Computed values

1. CrSCl (space group I41md): GGA-PBE magnetic moment 1.00 μB/atom
2. MnTaO3F (space group Pc): r2SCAN+U lesser of the donor's d share of the valence edge and the acceptor's d share of the conduction edge 55 %